| crystal | case | theory | remark | Ta 4f7/2 BE (vs. E_F, one-point calibration to experiment) [eV] | Ta 4f7/2 CLS relative to the substrate component [eV] |
|---|---|---|---|---|---|
| pristine Ta(110) | surface Ta atom (bonded to 10 Ta, and to O and C of the adsorbate; 0.1 Å above the adsorbate-free surface's top heavy atom; one of 4 alike) beside intact adsorbed Mo(CO)6, areal coverage of 0.81 per square nanometer | RPBE ΔSCF on r2SCAN+rVV10 geometries | its lab check passed, but had no case like this | 22.28 | 0.71 |